compound	functional	shortest adsorbate-to-substrate Pt–Si bond distance [Å]	nearest-neighbor distance from adsorbate Pt to surface Pt [Å]	shortest adsorbate-to-substrate C–Si bond distance [Å]	maximum C-C bond length within the adsorbate [Å]	longest Pt–C bond in the adsorbed species [Å]
PtCp adsorbed on Si-terminated PtSi(011) (axes b < a < c)	rev-vdW-DF2	2.35	2.83	1.99	1.57	2.32